First-principles data

crystal  symmetry  theory  result
CaCo2F6  P-31m  r²SCAN+U  μ_0M_s 0.59 T
K3AcNp2Se6  C2/m  r²SCAN+rVV10  μ_0M_s 0.25 T
VCaRbBr6  P312  r²SCAN+U+rVV10  μ_0M_s 0.074 T
ScCeBr5  P2_1/m  r²SCAN+rVV10  μ_0M_s 0.12 T
CuAg2P4O12  C2/c  r²SCAN+U  μ_0M_s 0.048 T
GaYLaSi  Amm2  r²SCAN  μ_0M_s 0.072 T; spin polarization ratio at the Fermi level 21 %
Ga2Co6Zr3  Im-3m  r²SCAN  μ_0M_s 0.55 T; spin polarization ratio at the Fermi level -10 %
Fe2ScBP  I4mm  r²SCAN  μ_0M_s 0.92 T; spin polarization ratio at the Fermi level 23 %
HfFe3Co8Ga4  R-3m  r²SCAN  μ_0M_s 1.01 T; spin polarization ratio at the Fermi level 28 %
AlCr8Nb3  P3m1  r²SCAN  μ_0M_s 0.006 T; spin polarization ratio at the Fermi level -4 %
Zn2PtSc8  C2/m  r²SCAN  μ_0M_s 0.071 T; spin polarization ratio at the Fermi level -3 %
MnTiHf  Amm2  r²SCAN  μ_0M_s 0.050 T; spin polarization ratio at the Fermi level 20 %